{"formula": "trigonal Ti2SnTe6", "sg": "P-31m", "xc": "HSE06+D3(BJ)", "theoretical band gap Eg [eV]": 0.00}
{"formula": "BeAl2SiN4", "sg": "I-42m", "xc": "r2SCAN", "remark": "without LO-TO splitting", "highest optical phonon frequency at Γ [cm-1]": 822}
{"formula": "hexagonal BaSi4O9", "sg": "P-6c2", "xc": "r2SCAN", "E_f [eV per atom]": -3.10}
{"formula": "tetragonal Ni2PtSi3", "sg": "P4/mmm", "xc": "PBEsol", "mean atomic volume [Å³/atom]": 12.1}
{"formula": "HfZrB4", "sg": "Pmma", "case": "2 + 2 superlattice", "xc": "BEEF-vdW", "theoretical band gap Eg [eV]": 0.00}
{"formula": "rhombohedral Al7P2As3Sb2", "sg": "R3m", "xc": "PET-MAD-S 1.6 (machine-learned potential)", "G_Hill [GPa]": 36.99, "isotropic Young's modulus in the Voigt–Reuss–Hill (VRH) scheme [GPa]": 93.20, "c11 [GPa]": 117.5, "c12 [GPa]": 40.26, "c13 [GPa]": 32.67, "c33 [GPa]": 135.9}
{"formula": "tetragonal MnNaSe2", "sg": "I-4m2", "xc": "PBEsol+DMFT", "largest persistent d-electron local moment in the paramagnet [Bohr magnetons]": 3.920, "max. instantaneous d moment [Bohr magnetons]": 4.058}
{"formula": "Cs2RbAlF6", "sg": "R-3", "case": "on the lattice of Cs2RbRhF6", "xc": "PBEsol", "remark": "without LO-TO splitting", "highest optical phonon frequency at Γ [cm-1]": 521}
{"formula": "chalcopyrite TlAgSe2", "sg": "I-42d", "case": "(100) biaxial strain, ε = -1.5%", "xc": "PBEsol", "theoretical band gap Eg [eV]": 0.00, "expt.": "unstrained TlAgSe2 (phase not stated): band gap 0.7 eV"}
{"formula": "tetragonal Li4OBr2", "sg": "I4/mmm", "xc": "HSE06", "theoretical minimum direct energy gap [eV]": 6.200}
{"formula": "orthorhombic BAlAs2", "sg": "Pmm2", "case": "(001)-plane biaxial strain: +3%, cell clamped out of plane", "xc": "PBEsol", "strain energy Es [meV per atom]": 20.57, "average of the two in-plane principal stresses (tension taken as positive) [GPa]": 5.784}
{"formula": "trigonal ZnGeTe2", "sg": "P3m1", "xc": "LDA", "E_f [eV per atom]": -0.19}